Q: What does HSE06 give for the Li_Hf defect in 1T-HfS2 [P-3m1] (remark: this charge state isn't settled)?
A: The closest lithium–sulfur distance, charge state +2 is 2.27 Å, the off-center distance of the Li dopant, charge state +2 is 0.57 Å, the closest lithium–sulfur distance, charge state +1 is 2.30 Å, the off-center distance of the Li dopant, charge state +1 is 0.55 Å, the closest lithium–sulfur distance, charge state -1 is 2.36 Å and the off-center distance of the Li dopant, charge state -1 is 0.47 Å.